DFT results

DFT-PBEsol predicts that monoclinic Li2SiTe3 (Cc) (remark: without LO-TO splitting) has a highest zone-center phonon frequency of 391 cm-1.
DFT-HSE06 gives tetragonal BSi2As (I-42d) (biaxial ε_∥ = +0.75%, (001) plane) (remark: without LO-TO splitting) a highest zone-center phonon frequency of 760 cm-1.
PET-MAD-S 1.6+D3(BJ) (machine-learned potential) gives ZnSnSb2 (I-42d) (-3% uniaxial strain along [110]) (remark: without LO-TO splitting) a highest zone-center phonon frequency of 219 cm-1.
PET-OMAD-S (machine-learned potential) predicts that cubic WSe3 (Pm-3m) (biaxial ε_∥ = +1.6%, (001) plane) (remark: without LO-TO splitting) has a highest zone-center phonon frequency of 254 cm-1.
DFT-PBEsol gives rhombohedral ordered Mg0.4Cd0.6Te (R3m) (biaxial ε_∥ = -1%, (10-10) plane) (remark: without LO-TO splitting) a highest zone-center phonon frequency of 273 cm-1.
DFT-r2SCAN predicts that hexagonal AcNaSbH (P-6m2) (under uniaxial strain of +1% in the [0001] direction) (remark: without LO-TO splitting) has a highest zone-center phonon frequency of 822 cm-1.
DFT-PBEsol gives monoclinic TiMgF6 (C2/m) (remark: without LO-TO splitting) a highest zone-center phonon frequency of 665 cm-1.
optB86b-vdW gives orthorhombic AuI (Cmme) (remark: without LO-TO splitting) a highest zone-center phonon frequency of 193 cm-1.
DFT-r2SCAN gives tetragonal AlRu3Ti2 (P4/mmm) (biaxial ε_∥ = +1.2%, (001) plane) (remark: without LO-TO splitting) a highest zone-center phonon frequency of 373 cm-1.
DFT-HSE06 gives orthorhombic SnRh5 (Cmmm) (remark: without LO-TO splitting) a highest zone-center phonon frequency of 232 cm-1.
PET-OMat-S (machine-learned potential) gives SrLiIn4Pd2 (Immm) (remark: without LO-TO splitting) a highest zone-center phonon frequency of 415 cm-1.
DFT-r2SCAN predicts that orthorhombic AlAg2La2 (Immm) (using the Ca2Ag2Al cell parameters) (remark: without LO-TO splitting) has a highest zone-center phonon frequency of 280 cm-1.